Simulation summary

* BiSbTe3 (space group P2/m), Ir atom occupying a Bi lattice site, ordered alloy, chemical potentials referenced to the elemental phases: rev-vdW-DF2 with HSE06 band edges (remark: an unsure finite-size correction; not checked against measurements) defect formation enthalpy with the Fermi energy at midgap 0.81 eV, favoured charge state with the Fermi energy at the middle of the band gap 0.00 e
* amorphous ternary oxide containing indium and zinc in a mole ratio of 1 to 5, Zn atom (bonded to 4 O; 4.00 Å from the defect) at an O vacancy holding one H (charge +1; as H on metal; the missing O was bonded to 4 Zn; nearest metals Zn at 1.9 Å, Zn at 2.0 Å, Zn at 2.1 Å, Zn at 3.1 Å and Zn at 3.1 Å): HSE06 on r²SCAN geometries (remark: such values missed their lab check; a learned potential made the glass) C_Q (e²qQ/h) of ⁶⁷Zn 22.9 MHz
* hydroxylated α-Al2O3(0001), with 15.3 bridging OH per nm², reaction O-H* + (O)2Al(OiPr)* → (O)3Al* + iPrOH (later ligand exchange; following O-H* + AlMe2(OiPr) → O-AlMe(OiPr)* + CH4 and then O-H* + O-AlMe(OiPr)* → (O)2Al(OiPr)* + CH4; the grafted Al is bonded to two O and one OH of the surface), 1.37 nm² cell: r²SCAN+rVV10 (remark: this method missed its lab check on barriers) E_act 0.72 eV, E_a,rev (from adsorbed products) 0.31 eV, effective energy barrier including the desorption step (largest climb from any state to any later state) 1.90 eV
* aqueous protolytic equilibrium [TiF(H2O)5]²⁺ ⇄ [TiF(OH)(H2O)4]⁺ + H⁺: PBE0-D3(BJ)/SMD//B3LYP-D4 with no outer waters and a literature proton hydration energy (remark: the same calculation in ωB97M-V/SMD missed its lab check; the method's mean absolute error on like measurements is 4.1 log units) pKa (25 °C) 3.0
* platinum (space group Fm-3m), substitutional Pd on the Pt site at the 1/2⟨110⟩ 60° dislocation, b = 1/2⟨110⟩, line direction ⟨110⟩, slip plane (111), defect spacing of 8.3 Å along the line: PBEsol Pd nearest-neighbour distance at the dislocation core 2.70 Å, q_Löwdin(Pd) at the dislocation core 0.16 e, distance of the lowest-energy site from the dislocation core centre 2.6 Å, excess Voronoi volume of the lowest-energy site, evaluated in the undecorated dislocation core 7.4 %
* the aqueous cleavage of the Zr-O bond of Zr(OSiH3)2(OH)-OSiH3 (a cluster model of a silicate of Zr) by HF2⁻, 3 further explicit waters, etchant at 1 mol/L, a path on which the metal first binds the new group: ωB97M-V/SMD//B3LYP-D4 (remark: this method missed its lab check; includes the metal's uptake of water; the metal may hold too few waters; forms with a further bridge, which can be much lower, were left out) electronic energy of the third intermediate, bond-intact adduct with a new group other than water on the metal, measured from the separated reactants -161.1 kJ mol⁻¹, electronic energy ΔE of transition state 4 (Zr–O bond rupture) referenced to the free reactants -126.9 kJ mol⁻¹, electronic energy of the product complex relative to the isolated reactants -161.6 kJ mol⁻¹
* gas-phase dissociative electron attachment e⁻ + RhCp(NH3) → Rh(NH3)⁻ (as loosely held pieces) + Cp: ωB97M-V//ωB97X-D3(BJ) (remark: not checked against measurements) thermodynamic energy threshold E_thr at 0 K 3.06 eV
* one S atom on free-standing monolayer h-BN with a six-atom hole (one ring) whose 6 rim atoms each carry one H, where it lands: HSE06-D3(BJ) on r²SCAN+rVV10 geometries theoretical Γ-point energy gap E_g in a supercell with 72 sheet atoms 4.42 eV
* monoclinic zirconia, Tc atom occupying a Zr lattice site, net spin moment: 1 μB for charge -2, 2 μB for charge -3: DD-r²SCAN (remark: the spin is unsure; a lower electronic state was found; one charge is never the lowest (negative U); one vibration describes it poorly; the host also self-traps holes; such values missed their lab check) emission bandwidth at 0 K for hole capture by a center of charge -3 0.42 eV
* amorphous indium gallium zinc oxide with an atomic ratio of In:Ga:Zn = 3:2:1, O atom (bonded to 3 In at 2.10 to 2.22 Å), defect-free quenched configuration #8: r2SCAN (remark: such values missed their lab check; a learned potential made the glass) ¹⁷O quadrupolar coupling constant C_Q -4.71 MHz, quadrupolar asymmetry 0.82
* gas-phase ligand-exchange reaction AlHF2 + BH3 → AlH2F + BH2F: collision-limit rate theory on r²SCAN-D4//ωB97X-D3(BJ) (remark: not checked against measurements; no saddle was found, and the real rate may be far lower; the pair may be trapped as a complex) log10 of an upper limit on the rate constant (cm³ molecule⁻¹ s⁻¹) at 100 °C in the high-pressure limit -13.8, log10 of an upper limit on the rate constant (cm³ molecule⁻¹ s⁻¹) at 200 °C in the high-pressure limit -12.7, log10 of an upper limit on the rate constant (cm³ molecule⁻¹ s⁻¹) at 300 °C in the high-pressure limit -12.0, log10 of an upper limit on the rate constant (cm³ molecule⁻¹ s⁻¹) at 400 °C in the high-pressure limit -11.5
* TiAl3 (space group I4/mmm), interstitial I, most stable site, I takes a site of Al and pushes that atom out, I next to 4 Ti and 8 Al, host Al displaced off the lattice sites, I taken from HI with release of H2: PBEsol on rescaled r²SCAN geometries (remark: not checked against measurements; the lowest interstitial has a host atom off its site, which may take a high barrier to reach; a lower, broken-up form of the interstitial isn't counted) heat of solution without zero-point correction 4.62 eV, zero-point-corrected dissolution energy (zero-point term from r²SCAN) 4.64 eV
* amorphous indium gallium zinc oxide with an atomic ratio of In:Ga:Zn = 1:3:6, Zn atom (bonded to 5 O; 3.13 Å from the defect) at interstitial H (charge -1; as H on metal; nearest metals In at 1.8 Å, Zn at 1.9 Å, Zn at 2.5 Å, Zn at 3.0 Å and Zn at 3.0 Å): r2SCAN (remark: such values missed their lab check; a learned potential made the glass; usually not the lowest form at this charge) C_Q (e²qQ/h) of ⁶⁷Zn 36.1 MHz, quadrupolar asymmetry 0.13
* the gas-phase protolysis Co(CH2CHCH2)(CO)3 + (CH3)2NNH2 → Co(CH3N(CH3)NH)(CO)3 + CH3CHCH2: PW6B95-D3(BJ)//ωB97X-D3(BJ) (remark: the same calculation in ωB97M-V missed its lab check on transition metals' reaction enthalpies) enthalpy of reaction at 298 K 19.9 kJ mol⁻¹
* amorphous Al2O3 on an amorphous InGaZn4O7 substrate, Al atom (bonded to 3 O at 1.72 to 1.82 Å and 1 N at 1.90 Å; bonded to the added N; 0.6 Å into the amorphous InGaZn4O7 from the interface) at an O vacancy with added N (charge -1; 0.9 Å into the amorphous InGaZn4O7 from the interface) in a stack: HSE06 ΔSCF (remark: atoms' shifts narrowly missed their lab check; one small model of the interface; the frozen core made Al's shifts 12% off in test molecules; includes this model's interface dipole) E_B − ⟨E_B⟩ for Al 2p (average taken inside the amorphous Al2O3 without the defect) -1.19 eV
* one additional C atom incorporated in an amorphous Al60Ti40 matrix, in one cell, at the most stable site, with nearby atoms Ti 2.03, Ti 2.04, Al 2.07, Ti 2.12, Ti 2.18, Ti 2.18 Å away: r2SCAN (remark: a learned potential made the glass) frequency of the lowest of three localized C vibrations with the host held fixed 469 1/cm, intermediate of the three vibrational eigenfrequencies of the C atom in a static host 532 1/cm, carbon vibrational wavenumber in the fixed host (highest of three modes) 661 1/cm
* clean germanium (001) surface with a 2×1 reconstruction, reaction InCl3(g) → InCl2* + Cl* (dissociative adsorption; the two halves go to neighbouring atoms of two dimers in one row) at whichever two nearby dimer atoms give the lowest path (bare Ge and bare Ge), surface supercell of 2.56 nm²: RPBE//r²SCAN+rVV10 (remark: r2SCAN+rVV10 missed its lab check on barriers; a lower path may exist; a state with two lone dangling bonds may have a lower, spin-polarized form; the saddle may be that of another motion) activation energy with respect to the adsorbed reactant 0.40 eV, relative energy of the transition state (zero = separated reactants) -1.20 eV
* gas-phase silylation Rh(Me-amd)(CO)2 + Si2H6 → Rh(SiH3)(CO)2 + SiH3N(C(CH3)(NCH3))(CH3), Me-amd: N,N'-dimethylacetamidinate: ωB97M-V//ωB97X-D3(BJ) (remark: not checked against measurements) singlet TS enthalpy at 298 K with respect to the isolated reactants (step 2 of 2) -22.3 kJ mol⁻¹
* Hf(NMe2)4 adsorbed on bare GaP(110), coverage 0.80 per nm², intact: r²SCAN+rVV10 net charge of the adsorbed species by Bader partitioning 0.16 e, change in vacuum level on adsorption -1.34 eV
* pristine monoclinic HfO2(-111), Si atom (in Cl3Si; bonded to 3 Cl, and to O of the surface) of the adsorbed product of the step SiCl4 → SiCl3* + Cl*, at a coverage of 0.76/nm²: r²SCAN ΔSCF on r²SCAN+rVV10 geometries (remark: its lab check passed, but had no case like this; the product may have lower forms) Si 2p3/2 BE (vs. E_vac of the adsorbate-free surface, one-point calibration to experiment) 108.82 eV
* purple plague (space group Fm-3m), substrate-free layer, 0.69 nm thick, parallel to the (111) plane, 6-atomic-layer slab, both surfaces Al-terminated, unrelaxed spacing of 0.87 Å to the subsurface Au layer, T = 300 K, transport along [1-21]: PBEsol on rescaled r²SCAN geometries (remark: not checked against measurements) width-normalized ballistic conductance 7.43 G₀/nm, Sharvin conductance per unit area 0.831 ×10¹⁵ S/m², ballistic conductance per unit area normalised by its bulk value 1.11, conductivity relative to bulk at the same constant relaxation time 0.766
* monoclinic HfO2(010) between TiN(001) electrodes with 7.5 more O per nm², Ti atom (bonded to 5 N at 2.00 to 2.17 Å; 2.2 Å from the defect's centre; 4.5 Å into the electrode from the electrode's outer plane) at an N vacancy (4.4 Å into the electrode from the electrode's outer plane) in a stack: r²SCAN ΔSCF (remark: atoms' shifts narrowly missed their lab check; one small model of the interface) Ti 2p core-level shift relative to the same atom in the defect-free structure -0.19 eV
* surface step AlH3(N(CH3)3)* → N(CH3)3* + AlH3* on O-precovered Mo(110) (10.7 O per nm²), A = 1.12 nm²: RPBE//rev-vdW-DF2 (remark: the layer has a lower arrangement that the search missed; the layer rearranges into a higher form than its reference, and a lower one may exist; the clean surface was searched harder than the layer; only an estimate, as no saddle converged; further bonds break past the saddle) change in transition-state energy from the clean surface, with both energies relative to the gas 0.52 eV
* wurtzite CdS (space group P63mc), Pt on Cd's site: DD-RSH-CAM maximum stable charge state, q_max 1 e, lowest value of q among the stable charge states -1 e
* anatase (titanium dioxide), pair made of an Al atom occupying a Ti lattice site and a N atom occupying an O lattice site, charge +4, C1 symmetry, local vibrational mode: the highest of 4: r2SCAN (remark: its lab check passed, but had no case like this; the structure may be metastable in r2SCAN) isotopic shift in harmonic frequency on replacing the defect's ¹⁴N with ¹⁵N -24.1 1/cm
* amorphous In-Ga-Zn oxide (In:Ga:Zn = 1:4:1), O atom (bonded to 2 Ga and 1 Zn; 3.91 Å from the defect) at an O vacancy holding one H (charge +1; as H on metal; the missing O was bonded to 2 Ga and 1 Zn; nearest metals Ga at 1.9 Å, Ga at 1.9 Å, Zn at 2.3 Å, Zn at 3.6 Å and Zn at 3.7 Å): HSE06 on r²SCAN geometries (remark: such values missed their lab check; a learned potential made the glass) ¹⁷O quadrupolar coupling constant C_Q 5.99 MHz
* bare θ-TaN(0001), ending in Ta, Cl atom (in ClMo; bonded to Mo, and to 3 Ta of the surface) of reacted MoO2Cl2 (split into ClMo (on Ta), 2 × O (on Ta) and Cl (on Ta)), coverage 1.12 per nm²: RPBE ΔSCF on r²SCAN+rVV10 geometries (remark: not checked against measurements; the surface is metastable, as it has a lower form; other products may be lower) Cl 2p3/2 binding energy shift relative to Cl bonded to Mo in gas-phase MoO2Cl2 (work function of the adsorbate-free surface added) -0.90 eV
* α-cristobalite SiO2(101) with 4.9 single silanols per nm², etch step (*O)SiF2(CH3) + HF(g) + H2O(g) → *OH + H2O(g) + SiF3(CH3)(g) (HF breaking the last Si-O back bond, with H2O as the proton's relay), 1.63 nm² cell: RPBE//r²SCAN+rVV10 (remark: r2SCAN+rVV10 missed its lab check on barriers) reaction barrier measured from the adsorbed initial state 1.22 eV, transition state energy E_TS referenced to the free reactants 0.37 eV, E_a,rev (from adsorbed products) 0.99 eV, overall E_a (max. rise from any state to a later one, incl. desorption) 1.22 eV
* a single Co adatom on Ta(110) with Sb in a quarter of its top layer: r²SCAN+rVV10 (remark: this method missed its lab check on metal adatoms; functionals disagree on its spin; the added element's arrangement is assumed; one such structure, met by chance) adsorption energy from the isolated gas-phase atom, surface-incorporated or rearranged configuration -5.435 eV
* silicon-I, pair made of a substitutional S impurity and a substitutional S impurity, net spin moment: 0 μB for charge +2, 1 μB for charge +1: r2SCAN (remark: depends on the cell's size; such energies were too low in their lab check) vertical emission energy for radiative capture of an electron by the defect in charge state +2 0.32 eV, optical ionization energy (vertical) for electron detrapping from charge +1 0.36 eV, vertical luminescence energy for valence-band hole capture, initial defect charge +1 0.42 eV, vertical photoionization energy for hole emission from charge state +2 0.45 eV
* amorphous In-Ga oxide (In:Ga = 1:2), O atom (neighbours Ga at 1.88 Å (which has 5 O), Ga at 2.01 Å (6 O), In at 2.17 Å (6 O), In at 2.34 Å (6 O); 2.69 Å from the defect) at an O vacancy (charge +2; the missing O was bonded to 1 In and 2 Ga; nearest metals Ga at 2.1 Å, In at 2.1 Å, Ga at 2.2 Å, Ga at 2.6 Å and Ga at 3.4 Å): LAK on r²SCAN geometries (remark: such values missed their lab check; a learned potential made the glass) ¹⁷O quadrupolar coupling constant C_Q 0.58 MHz, quadrupolar asymmetry 0.38
* adsorbate-free Cu (100) facet, N atom (in C6H16NSi; bonded to 2 C and Si) of reacted SiH3(NiPr2) (split into C6H16NSi (on Cu) and H (on Cu)), at a coverage of 0.99/nm²: r²SCAN on r²SCAN+rVV10 geometries (remark: other products may be lower) ground-state q_Bader(N) -1.54 e, atoms-in-molecules (AIM) charge on N with the core vacancy present and its charge counted -1.33 e, number of electrons gained by the adsorbate on core-hole formation from Bader analysis, which overestimates the charge transfer 0.59